r²SCAN on HSE06 geometries run on wurtzite GaN [P63mc], In on Ga's site next to Mn on Ga's site, charge +2, spin 1, about C1 symmetry, nucleus: Ga with 4 N at 1.92 to 2.04 Å, 3.24 Å from the atom with the most spin, mean of 2 alike (remark: the isotropic part lacks core polarization; in a test radical the isotropic part was over 25% off the all-electron value) finished: isotropic hf interaction constant a of ⁶⁹Ga = 27.0 MHz, ⁶⁹Ga anisotropic hyperfine parameter b (A∥ = a + 2b) = 2.20 MHz
PBEsol on HSE06 geometries run on beta-Ga2O3, Mg–Zn defect pair (Mg_Ga–Zn_Ga), charge -1, spin 1/2, on the Ga site with 4 O at a mean 1.84 Å and the Ga site with 6 O at a mean 2.00 Å, about C1 symmetry, nucleus: Ga with 4 O at 1.81 to 1.88 Å, 1.88 Å from the atom with the most spin (remark: the isotropic part lacks core polarization) finished: isotropic hf interaction constant a of ⁶⁹Ga = -63.8 MHz, ⁶⁹Ga anisotropic hyperfine parameter b (A∥ = a + 2b) = -1.39 MHz